Computed values

Be2HgCd3Te6 in P3m1; DFT (PBEsol); average electron effective mass: 0.07 m0
BeCu2SnSe4 in I-4; DFT (PBEsol); volume per atom: 21.1 A^3/atom
Hf3CuN4 in Pm-3m; DFT-LDA; average DOS within approximately ±0.2 eV of the Fermi level: 0.290 states/eV per atom
OsFeMn2Si8 in I4/mmm; DFT (PBEsol); ΔEf: -0.40 eV/atom
Ga2AlP2As in Imm2, +3% biaxial strain in the (010) plane, other dimensions held; HSE12; calculated minimum direct band gap: 2.338 eV
TaRbAs2 in I-42d; rSCAN; directional harmonic mean hole mass ⟨1/mh*⟩⁻¹: 0.340 m0
tetragonal SiS2; DFT (PBEsol); ΔEf: -0.67 eV/atom; vs measured: SiS2 (Ibam): formation enthalpy -250.6 kJ/mol, or -0.8658 eV/atom (298 K)
Ga4InP2As3 in R3m; DFT (PBEsol); average electron effective mass: 0.04 m0
ordered Si0.5Ge0.125Sn0.375 in Amm2; HISS+SOC; volume per atom: 25.1 A^3/atom
Cr2Mo3VW2 in I4mm; DFT (PBEsol); bulk modulus: 278 GPa
SnPbS2 in Amm2; r²SCAN-L (remark: doubtful: it includes the strain energy of another functional's geometry); ΔEf: -0.59 eV/atom
Ga3ZnLa in I4mm; r2SCAN meta-GGA (remark: doubtful); c-axis Drude plasma frequency: 2.861 eV